Calculated properties

When H at an interstitial site in amorphous InGaZnO4 formed by cooling at 3 K/ps (mean over O sites whose first shell is 1 Ga + 2 Zn) is calculated with r2SCAN (remark: a learned potential made the glass; not checked against measurements), the energy relative to the mean O site, charge state +1 is -0.21 eV.